First-principles data

Q: What does DFT (r2SCAN) give for Hf3CoBi in P21/m?
A: The volume per atom is 21 Å³/atom.

Q: What does DFT (r2SCAN) give for monoclinic AcTiO<sub>2</sub>N in P2<sub>1</sub>?
A: The volume per atom is 13 Å³/atom.